Calculated properties

According to r²SCAN+rVV10, NiSi(001) grown on CaF2(111) has a shortest nearest-neighbor distance across the interface of 1.78 Å and an interface dipole of 1.67 eV.
According to r²SCAN+rVV10, Fddd RuGa2(001) on F-43m ZnSe(111)A has a shortest nearest-neighbor distance across the interface of 2.41 Å.
According to r²SCAN+rVV10, Pm-3m TbMg(100) on Fm-3m CdF2(111), fit 3 has a shortest nearest-neighbor distance across the interface of 2.12 Å and an interface dipole of -1.47 eV.
At the r²SCAN+rVV10 level, P63/mmc Sm(0001) on 4H SiC(0001)A shows a shortest nearest-neighbor distance across the interface of 2.37 Å and an interface dipole of -0.322 eV.
At the r²SCAN+rVV10 level, NiGe(101) grown on CdF2(111) shows a shortest nearest-neighbor distance across the interface of 2.00 Å and an interface dipole of -0.0753 eV.
According to r²SCAN+rVV10, HfTe2(0001) grown on BeTe(111)A, coincidence cell 3 has a shortest nearest-neighbor distance across the interface of 2.59 Å and an interface dipole of 0.0473 eV.
According to r²SCAN+rVV10, ScSe(100) grown on Rb2Se(110) has a shortest nearest-neighbor distance across the interface of 2.76 Å and an interface dipole of 1.44 eV.
At the r²SCAN+rVV10 level, Ag(111) grown on BAs(111)B, coincidence cell 2 shows a shortest nearest-neighbor distance across the interface of 2.52 Å and an interface dipole of -1.27 eV.
At the r²SCAN+rVV10 level, Au(110) grown on PbF2(110) shows a shortest nearest-neighbor distance across the interface of 2.54 Å and an interface dipole of 1.14 eV.
At the r²SCAN+rVV10 level, TaSi2(0001) grown on InSe(0001) [P-6m2] shows a shortest nearest-neighbor distance across the interface of 2.54 Å and an interface dipole of -0.213 eV.
At the r²SCAN+rVV10 level, In(101) grown on SrSnO3(010), coincidence cell 3 shows a shortest nearest-neighbor distance across the interface of 2.20 Å and an interface dipole of 0.284 eV.
At the r²SCAN+rVV10 level, Fm-3m TiN(100) on Fd-3m ZnAl2O4(100) shows a shortest nearest-neighbor distance across the interface of 1.83 Å and an interface dipole of -2.56 eV.